First-principles data

When SrPdNiZn (space group R3m, #160) is calculated with BEEF-vdW, the heat of formation is -0.3 eV per atom. We ran DFT (r2SCAN) on V3PtN (space group Pm-3m, #221) and found that its intrinsic resistivity at 300 K is 40 μΩ cm.